With GGA-PBEsol, we obtain for wurtzite boron phosphide (space group P6₃mc, #186) (uniaxial strain ε = +0.8% along [0001]) an energy relative to the unstrained cell of 1.004 meV/atom and a uniaxial stress, positive in tension of 3.613 GPa.
With EAM (force field), we obtain for tetragonal FePt₂Ni (space group P4/mmm, #123) (uniaxial strain ε = -1.5% along [001]) an energy relative to the unstrained cell of 0.472 meV/atom and a uniaxial stress, positive in tension of -0.747 GPa.